Simulation summary

compound; case; functional; remark; result
bond scission of adsorbed NHN that gives N2* and H* on ruthenium (0001); -; harmonic transition-state theory on optB88-vdW//rev-vdW-DF2; the same calculation in rev-vdW-DF2 missed its lab check on barriers; "log10 of the rate constant of the forward reaction in s⁻¹ at 200 °C 5.5; log10 of the rate constant of the forward reaction in s⁻¹ at 300 °C 6.9; log10 of the rate constant of the forward reaction in s⁻¹ at 400 °C 8.0; log10(k_rev/s⁻¹) at 300 °C, per site at unit coverages -2.5"
surface reaction cyclo[CH2CH2CH2CHCH](ads) → cyclo[CH2CH2CHCHCH](ads) + H(ads) on PtSi(011) (Si termination, b < a < c setting); -; harmonic transition-state theory on rev-vdW-DF2; "this method missed its lab check on barriers; no saddle, as the path falls straight to the products"; "log10 of the rate constant of the forward reaction in s⁻¹ at 200 °C 2.2; log10 of the rate constant of the forward reaction in s⁻¹ at 300 °C 4.1; log10 of the rate constant of the forward reaction in s⁻¹ at 400 °C 5.5; log10(k_rev/s⁻¹) at 300 °C, per site at unit coverages 2.9; log10 of the reaction probability per gas-surface collision at 300 °C 0.0"
the reaction Al(C2H5)(Cp)* → Al(Cp)* + C2H5* on Al/Co-terminated CoAl(110); -; harmonic transition-state theory on rev-vdW-DF2; this method missed its lab check on barriers; "log10 of the rate constant of the forward reaction in s⁻¹ at 200 °C 1.1; log10 of the rate constant of the forward reaction in s⁻¹ at 300 °C 2.9; log10 of the rate constant of the forward reaction in s⁻¹ at 400 °C 4.2; log10(k_rev/s⁻¹) at 300 °C, per site at unit coverages 5.0"
reaction Al(N(CH3)2)(Cp)* → Al(Cp)* + N(CH3)2* on Al-terminated Al3Ta(110); -; harmonic transition-state theory on RPBE//rev-vdW-DF2; -; "log10 of the rate constant of the forward reaction in s⁻¹ at 200 °C 2.9; log10 of the rate constant of the forward reaction in s⁻¹ at 300 °C 4.7; log10 of the rate constant of the forward reaction in s⁻¹ at 400 °C 6.0; log10(k_rev/s⁻¹) at 300 °C, per site at unit coverages 7.0"
bond scission of adsorbed CCHCH(O)CHC that gives CCHCHCHC* and O* on iridium (111); -; harmonic transition-state theory on r2SCAN+rVV10//rev-vdW-DF2; the same calculation in rev-vdW-DF2 missed its lab check on barriers; "log10 of the rate constant of the forward reaction in s⁻¹ at 200 °C 6.4; log10 of the rate constant of the forward reaction in s⁻¹ at 300 °C 7.6; log10 of the rate constant of the forward reaction in s⁻¹ at 400 °C 8.5; log10(k_rev/s⁻¹) at 300 °C, per site at unit coverages -0.2"
the reaction MoO2* → MoO* + O* on Mo(321) precovered with 16.2 Si per nm²; 1.11 nm² cell; harmonic transition-state theory on rev-vdW-DF2; "this method missed its lab check on clean surfaces' barriers; the surface itself rearranges; the barrier may be far too high, as the path may not begin at the reactant's lowest pose; the saddle has no imaginary mode on a rigid slab"; "log10 of the rate constant of the forward reaction in s⁻¹ at 200 °C -2.5; log10 of the rate constant of the forward reaction in s⁻¹ at 300 °C 0.3; log10 of the rate constant of the forward reaction in s⁻¹ at 400 °C 2.3"
CH3C(C)NH(ads) → CH3CNH(ads) + C(ads) on Rh(111); -; harmonic transition-state theory on rev-vdW-DF2; this method missed its lab check on barriers; "log10 of the rate constant of the forward reaction in s⁻¹ at 200 °C 5.2; log10 of the rate constant of the forward reaction in s⁻¹ at 300 °C 6.5; log10 of the rate constant of the forward reaction in s⁻¹ at 400 °C 7.4; log10(k_rev/s⁻¹) at 300 °C, per site at unit coverages 5.9"
AlH2F(ads) → AlH2(ads) + F(ads) on NiAl(110) with mixed Al/Ni termination; -; harmonic transition-state theory on r2SCAN+rVV10//rev-vdW-DF2; the same calculation in rev-vdW-DF2 missed its lab check on barriers; "log10 of the rate constant of the forward reaction in s⁻¹ at 200 °C 3.3; log10 of the rate constant of the forward reaction in s⁻¹ at 300 °C 5.0; log10 of the rate constant of the forward reaction in s⁻¹ at 400 °C 6.3; log10(k_rev/s⁻¹) at 300 °C, per site at unit coverages 11.9; log10 of the reaction probability per gas-surface collision at 300 °C 0.0"
the reaction AlF2* → AlF* + F* on Al-terminated Al3Ti(110); -; harmonic transition-state theory on optB88-vdW//rev-vdW-DF2; the same calculation in rev-vdW-DF2 missed its lab check on barriers; "log10 of the rate constant of the forward reaction in s⁻¹ at 200 °C 6.8; log10 of the rate constant of the forward reaction in s⁻¹ at 300 °C 7.9; log10 of the rate constant of the forward reaction in s⁻¹ at 400 °C 8.7; log10(k_rev/s⁻¹) at 300 °C, per site at unit coverages 12.2"
conversion of cyclo[CH(SiI3)CHCHCHCH](ads) to Cp(ads) and SiI3(ads) on TiSi(210) terminated by silicon (cell setting b < c < a); -; harmonic transition-state theory on r2SCAN+rVV10//rev-vdW-DF2; "the same calculation in rev-vdW-DF2 missed its lab check on barriers; close to its periodic image, so may depend on the cell's size"; "log10 of the rate constant of the forward reaction in s⁻¹ at 200 °C 5.4; log10 of the rate constant of the forward reaction in s⁻¹ at 300 °C 6.6; log10 of the rate constant of the forward reaction in s⁻¹ at 400 °C 7.4; log10 of the reaction probability per gas-surface collision at 300 °C 0.0"
reaction (Cp)* → cyclo[CCHCHCHCH]* + H* on Si-terminated C49-TiSi2(021) (axes a < c < b); -; harmonic transition-state theory on rev-vdW-DF2; this method missed its lab check on barriers; "log10 of the rate constant of the forward reaction in s⁻¹ at 200 °C 5.6; log10 of the rate constant of the forward reaction in s⁻¹ at 300 °C 7.0; log10 of the rate constant of the forward reaction in s⁻¹ at 400 °C 7.9; log10(k_rev/s⁻¹) at 300 °C, per site at unit coverages 3.9"
CH2CN* + O* → CHCN* + OH* on Cu(111); -; harmonic transition-state theory on RPBE//rev-vdW-DF2; -; "log₁₀(k1/s⁻¹), forward step, per site with θ = 1 for each adsorbed reactant, T = 200 °C 3.8; log₁₀(k1/s⁻¹), forward step, per site with θ = 1 for each adsorbed reactant, T = 300 °C 5.4; log₁₀(k1/s⁻¹), forward step, per site with θ = 1 for each adsorbed reactant, T = 400 °C 6.5; log10(k_rev/s⁻¹) at 300 °C, per site at unit coverages 7.5"